Calculated properties

| Formula | Symmetry | System | Theory | Remark | Result |
|---|---|---|---|---|---|
| C | Fd-3m, No. 227 | under uniaxial compression along [110], all other stress components relaxed | r2SCAN | - | transverse strain (along [001], at 0.8% compressive strain) 0.1 %; transverse strain (along [001], at 2% compressive strain) 0.2 %; transverse strain (along [001], at 4% compressive strain) 0.5 %; transverse strain (along [001], at 6% compressive strain) 0.7 %; transverse strain (along [001], at 8% compressive strain) 0.9 %; transverse strain (along [001], at 10% compressive strain) 1.2 % |
| amorphous InGaZnO4 of low density (4.75 g/cm³) | - | O atom (bonded to 1 In and 2 Ga; 2.80 Å from the defect) at an O vacancy holding one H (charge +1; as H on metal; the missing O was bonded to 1 In, 1 Ga and 1 Zn; nearest metals Zn at 1.8 Å, Ga at 2.2 Å, In at 2.2 Å, Ga at 3.2 Å and Zn at 3.7 Å) | HSE06 on r2SCAN geometries | such values missed their lab check; a learned potential made the glass | quadrupole coupling C_Q of ¹⁷O 5.33 MHz |